Computed values

Q: What does rev-vdW-DF2 give for Sb4SeTe5 (P2/m)?
A: The volume is 31.8 Å³/atom.

Task: estimate the HSE result for a neutral Pt vacancy (11-fold site) in Pt5SiBi (P4/mmm) (28-atom cell).
Answer: density of states within about 0.4 eV of the Fermi level 0.338 states/eV per atom

Task: estimate the rev-vdW-DF2 result for the point defect Cd(Ta) (site 3 of 3) in 4Ha-tantalum diselenide (1 in 12) (remark: doubtful: it includes the strain energy of another functional's geometry).
Answer: substitution energy 3.12 eV

Q: What does r²SCAN give for Sr2RuCo3Ge4 (C222)?
A: The lattice constant a is 5.760 Å, the lattice constant b is 5.761 Å and the lattice constant c is 10.80 Å.

Task: estimate the r2SCAN+rVV10 result for the Al1 Mo1 Ni2(110) surface (P4/mmm) (7.6 Å film) (remark: doubtful: it includes the strain energy of another functional's geometry).
Answer: surface energy 2.52 J/m2

Q: What does r²SCAN give for I6 K1 Rb1 Sn1 (Pc) (remark: doubtful)?
A: The hole mass (harmonic mean over directions) is 3.294 m_e.

Q: What does HSEsol give for the Al4 Ge2 Rh1 Y1(11-20) surface (R-3m) (4.1 Å film)?
A: The work function is 4.03 eV.

Task: estimate the rev-vdW-DF2 result for Al1 In1 Mg1 (I4mm).
Answer: density of states within about 0.4 eV of the Fermi level 0.450 states/eV per atom

Task: estimate the HSE result for the neutral point defect Kr(i) in Ag2 Cu1 P1 Te4 (I-4) (32-atom cell, from the pure elements) (remark: doubtful: it includes the strain energy of another functional's geometry).
Answer: defect formation energy 2.32 eV

Q: What does PBEsol+U give for the point defect Cr(Ni) in 2H-barium nickelate (P6_3/mmc) (1 in 6)?
A: The net spin moment of the cell is 2 μB and the largest spin moment on one atom is 1.681 μB.

Q: What does OFR2 give for the neutral point defect Si(Au) (site 1 of 3) in Al3 Au4 La2 Si1 (P-4m2) (30-atom cell)?
A: The density of states within about 0.4 eV of the Fermi level is 0.435 states/eV per atom.

Q: What does HSE give for the B3 Ta1 Ti1(001) surface (Cmcm) (9.2 Å film)?
A: The density of states within about 0.2 eV of the Fermi level is 0.248 states/eV per atom.

Q: What does r²SCAN give for Ir2 Pt1 (Cmcm)?
A: The density of states within about 0.2 eV of the Fermi level is 1.127 states/eV per atom.

Task: estimate the GGA-PBEsol result for Sc substituting for Y (site 3 of 3) in MgY3Ag4 (P4/mmm) (1 in 12).
Answer: density of states within about 0.4 eV of the Fermi level 0.741 states/eV per atom

Experimentally, bulk TlCl (cubic, Pm-3m) has a band gap of 3.2 eV.
Q: What does GGA-PBEsol give for the (001) surface of TlCl (Fm-3m) (12.7 Å film)?
A: The calculated band gap is 2.76 eV.

Q: What does PET-OMat-S (machine-learned potential) give for Cu1 Ni4 (C2/m)?
A: The shear modulus (Hill average) is 82.64 GPa, the Young's modulus (Hill average) is 217.1 GPa, the Poisson's ratio (Hill average) is 0.314, the longitudinal speed of sound in a polycrystal is 5.794 km/s, the transverse speed of sound in a polycrystal is 3.020 km/s and the elastic Debye temperature is 453.2 K.

Q: What does r²SCAN give for the Co1 Si1 Zr1(100) surface (P4/nmm) (13.0 Å film)?
A: The surface energy is 2.43 J/m2.

Q: What does TPSS give for a neutral Mo vacancy (site 5 of 5) in WMo11 (Immm) (24-atom cell)?
A: The density of states within about 0.4 eV of the Fermi level is 0.683 states/eV per atom.

Q: What does GGA-PBEsol give for the Li2 Mg1 O4 Ti1(100) surface (I-4m2) (4.0 Å film)?
A: The calculated band gap is 3.62 eV.

Task: estimate the GGA-PBEsol result for the Cr1 Hf2 In1(110) surface (P4/mmm) (6.9 Å film).
Answer: mean distance to the nearest neighbour 2.770 Å, distance between the film's outermost nuclei 4.970 Å and shortest distance between two atoms 2.615 Å

Q: What does MACE-MPA-0 (machine-learned potential) give for the point defect Nb(Hf) in Ba1 Hf2 O6 Pb1 (Amm2) (1 in 6)?
A: The substitution energy is 2.81 eV.

Q: What does HSE give for Ag1 Cu2 P1 S4 (Pmn2_1)?
A: The calculated widest gap near the Fermi level is 2.427 eV and the calculated gap between filled and empty levels is 2.427 eV.

Q: What does HSE give for Hg2 S1 Se5 Zn4 (Cm)?
A: The mean distance from Zn to its 4 nearest neighbours is 2.469 Å.

Q: What does GGA-PBEsol give for a neutral H vacancy (site 1 of 2) in Li3H3N2 (Pm) (32-atom cell, from the pure elements)?
A: The defect formation energy is 2.45 eV.

Task: estimate the HSE result for the neutral point defect V(Y) in Pd5 Te1 Y1 (P4/mmm) (28-atom cell, from the pure elements) (remark: doubtful: it includes the strain energy of another functional's geometry).
Answer: defect formation energy 4.95 eV

Task: estimate the r²SCAN result for the Ga2 Ru1(001) surface (Fddd) (13.0 Å film).
Answer: surface energy 1.81 J/m2

Task: estimate the r²SCAN result for Au substituting for Co in CoOsF6 (R-3) (1 in 4).
Answer: largest spin moment on one atom 2.720 μB

Task: estimate the PET-OMat-S (machine-learned potential) result for Nb1 W1 (P4/nmm).
Answer: volume 17.1 Å³/atom

Q: What does r²SCAN give for Ir2 V5 Zr1 (P-4m2)?
A: The density of states within about 0.4 eV of the Fermi level is 0.745 states/eV per atom.

Q: What does rVV10 give for At2 Cd1 (C2/m)?
A: The calculated widest gap near the Fermi level is 0.944 eV and the calculated gap between filled and empty levels is 0.944 eV.

Task: estimate the vdW-DF3-opt1 result for Cu1 O4 Y2 (Cmce).
Answer: density of states within about 0.4 eV of the Fermi level 0.144 states/eV per atom

Q: What does r²SCAN give for the Al1 Mg2 Pd4 Y1(11-20) surface (R-3m) (4.5 Å film)?
A: The surface energy is 1.16 J/m2.